| formula | system | method | remark | result |
|---|---|---|---|---|
| a-InGaZnO (In:Ga:Zn = 4:1:1) | O atom (of those within 4 Å) whose 1s level changes most at interstitial H (charge -1) | HSE06 on r2SCAN geometries | such values missed their lab check; a learned potential made the glass; some sites aren't minima in HSE06; some sites include a lasting rearrangement of the glass; most sites probably have a lower form | mean absolute nuclear quadrupole coupling constant C_Q of oxygen-17 across the 4 sites bonded to 2 indium and 1 zinc neighbours 3.84 MHz; magnitude of the ¹⁷O quadrupole coupling constant C_Q (e²qQ/h), mean of 3 sites bonded to 3 In 5.62 MHz; magnitude of the ¹⁷O quadrupole coupling constant C_Q (e²qQ/h), mean of 4 sites bonded to 4 In 2.59 MHz; mean absolute nuclear quadrupole coupling constant C_Q of oxygen-17 across the 3 sites bonded to 1 indium and 2 gallium neighbours 5.91 MHz |
| amorphous Ga-Zn oxide (Ga:Zn = 5:1) | O atom (of those within 4 Å) whose 1s level changes most at an O vacancy holding one H (charge -1; with two electrons trapped on metals) | LAK on r2SCAN geometries | such values missed their lab check; a learned potential made the glass; some sites include a lasting rearrangement of the glass | magnitude of the ¹⁷O quadrupole coupling constant C_Q (e²qQ/h), mean of 15 sites bonded to 3 Ga 4.74 MHz |
| Ga-Zn-O in the amorphous phase (Ga:Zn at. ratio 1:5) | O atom (of those within 4 Å) whose 1s level changes most at an O vacancy (charge 0) | HSE06 on r2SCAN geometries | such values missed their lab check; a learned potential made the glass; some sites include a lasting rearrangement of the glass | magnitude of the ¹⁷O quadrupole coupling constant C_Q (e²qQ/h), mean of 3 sites bonded to 3 Zn 4.25 MHz; magnitude of the ¹⁷O quadrupole coupling constant C_Q (e²qQ/h), mean of 9 sites bonded to 4 Zn 2.83 MHz |
| a-InGaZnO4 model prepared by cooling at 3 K/ps | O atom (of those within 4 Å) whose 1s level changes most at an O vacancy (charge +2) | HSE06 on r2SCAN geometries | such values missed their lab check; a learned potential made the glass; some sites aren't minima in HSE06; some sites include a lasting rearrangement of the glass | average absolute ¹⁷O quadrupole coupling constant C_Q for 38 sites 3.93 MHz; ¹⁷O NMR quadrupolar coupling magnitude abs(C_Q), lowest of 38 sites 1.52 MHz; maximum magnitude of the ¹⁷O quadrupolar coupling constant C_Q over 38 sites 7.18 MHz; ¹⁷O C_Q magnitude std. dev. (1σ, 38 sites) 1.46 MHz; mean absolute nuclear quadrupole coupling constant C_Q of oxygen-17 across the 4 sites bonded to 2 indium and 2 gallium neighbours 2.52 MHz; ¹⁷O quadrupole coupling constant magnitude C_Q averaged over the 5 sites where the ¹⁷O bonds to 2 In, 1 Ga and 1 Zn 2.95 MHz |
| amorphous In-Zn oxide (In:Zn = 2:1) | O atom (of those within 4 Å) whose 1s level changes most at an O vacancy holding one H (charge -1; with two electrons trapped on metals) | r2SCAN meta-GGA | such values missed their lab check; a learned potential made the glass; most sites may ionize in a larger cell; some sites aren't minima in HSE06; some sites include a lasting rearrangement of the glass; most sites are probably less stable than at charge +1 | average absolute ¹⁷O quadrupole coupling constant C_Q for 22 sites 3.27 MHz; ¹⁷O NMR quadrupolar coupling magnitude abs(C_Q), lowest of 22 sites 1.20 MHz; maximum magnitude of the ¹⁷O quadrupolar coupling constant C_Q over 22 sites 5.29 MHz; ¹⁷O C_Q magnitude std. dev. (1σ, 22 sites) 1.24 MHz; mean absolute nuclear quadrupole coupling constant C_Q of oxygen-17 across the 4 sites bonded to 2 indium and 1 zinc neighbours 4.21 MHz; magnitude of the ¹⁷O quadrupole coupling constant C_Q (e²qQ/h), mean of 6 sites bonded to 3 In 4.28 MHz |
| In-Zn-O in the amorphous phase (In:Zn at. ratio 1:3) | hydroxyl's O at interstitial H (charge +1) | r2SCAN meta-GGA | such values missed their lab check; a learned potential made the glass; some sites include a lasting rearrangement of the glass | average absolute ¹⁷O quadrupole coupling constant C_Q for 31 sites 4.67 MHz; ¹⁷O NMR quadrupolar coupling magnitude abs(C_Q), lowest of 31 sites 2.22 MHz; maximum magnitude of the ¹⁷O quadrupolar coupling constant C_Q over 31 sites 6.65 MHz; ¹⁷O C_Q magnitude std. dev. (1σ, 31 sites) 1.13 MHz; mean absolute nuclear quadrupole coupling constant C_Q of oxygen-17 across the 6 sites bonded to 2 indium and 1 zinc neighbours 4.12 MHz; mean absolute nuclear quadrupole coupling constant C_Q of oxygen-17 across the 4 sites bonded to 1 indium and 1 zinc neighbours 4.66 MHz |